{"formula": "α-cristobalite SiO2(101) with 4.9 single silanols per nm²", "case": "O atom (in C9H23HfN2O; bonded to C and Hf; accepting an H bond from O) of the adsorbed product of the step O-Hf(NEtMe)3* + iPrOH → O-Hf(NEtMe)2(OiPr)* + HNEtMe (earlier: Hf(NEtMe)4 binds at O-H and loses NEtMe as HNEtMe), coverage 0.61 per nm²", "xc": "r²SCAN+rVV10", "remark": "the product may have lower forms", "d_O-C [Å]": 1.43, "d_O-Hf [Å]": 1.98, "H···A contact length of the accepted hydrogen bond (D = O) [Å]": 1.64, "height above the topmost non-hydrogen atom of the adsorbate-free surface [Å]": 1.4}